| compound | space group | system | method | result |
|---|---|---|---|---|
| YPd2Al3 | P6/mmm, no. 191 | ε_biax = +1.5% in the (10-10) plane | PBEsol | wavenumber of the lowest-lying optical phonon at the Brillouin zone centre (negative if imaginary) 111.1 cm^-1 |
| Ta3Cr | P4/mmm | - | PBEsol | density of states within about 0.2 eV of the Fermi energy 1.266 states/eV per atom; avg. Fermi velocity v_F 4.695 10⁵ m/s; G_Hill 60.13 GPa; Hill-averaged Young's modulus 165.1 GPa; elastic stiffness constant C11 287.2 GPa; elastic stiffness constant C12 192.3 GPa |
| NbOs3 | Pm-3m, no. 221 | - | r2SCAN | volume 15 Å^3/atom |
| ordered Ba0.5Sr0.5WO4 | I-4m2, no. 119 | - | HSE06 | volume 18 Å^3/atom |